Simulation summary

We ran rev-vdW-DF2//r2SCAN+rVV10 on the reaction [C5H7O2]* + MoO2Br2 → Br* + [C5H7O2]MoO2Br at a full inhibitor layer of acetylacetone (enol) (bound by Hacac + NH2* → C5H7O2* + NH3; 3.4 per nm²) on amorphous Si3N4 with 4.3 NH2 and 4.3 NH per nm² (1.16 nm² cell) (remark: not checked against measurements; a higher saddle may lie on the way; its edge-sharing tetrahedra may be unusually reactive; one patch of a glass that a learned potential made; the slab has a lower form) and found that its transition-state energy (relative to the separated reactants) is 2.54 eV and its activation barrier (from the adsorbed state) is 3.36 eV.
We ran optB88-vdW//rev-vdW-DF2 on the reaction Mo(CH2CHCH2)Cp(CO)2(g) + 8 HCOOH(g) → Mo(s) + 18 CO(g) + 13 H2(g) (remark: this method missed its lab check, putting depositions too far uphill) and found that its electronic reaction energy is 19.91 eV, its reaction free energy with each gas at 1 bar (200 °C) is 1.79 eV, its reaction free energy with each gas at 1 bar (300 °C) is -1.26 eV and its reaction free energy with each gas at 1 bar (400 °C) is -4.32 eV.
We ran transition-state theory on r2SCAN+rVV10 on a single ruthenium adatom on W(110) whose surface layer is a quarter Cu (remark: not checked against measurements; the added element's arrangement is assumed; the prefactor is assumed, and may be tenfold off) and found that its rate per path of exchange with a surface atom (25 °C) is 1.8e-08 s⁻¹, its rate per path of exchange with a surface atom (100 °C) is 0.00020 s⁻¹, its rate per path of exchange with a surface atom (250 °C) is 8.2 s⁻¹ and its rate per path of exchange with a surface atom (400 °C) is 3000 s⁻¹.
When a surface Ru atom (bonded to 9 Ru, and to O of the adsorbate; 1.2 Å below the adsorbate-free surface's top heavy atom) beside intact adsorbed CF3COOH on Ru(0001)-(2×2) with 0.25 ML of O in hcp sites (θ = 0.99 nm⁻²) is calculated with RPBE ΔSCF on r2SCAN+rVV10 geometries (remark: its lab check passed, but had no case like this), the core-level Ru 3d5/2 binding energy (from the Fermi level, calibrated to one measured line) is 279.75 eV and the core-level Ru 3d5/2 binding-energy shift (relative to the substrate's own line) is -0.25 eV.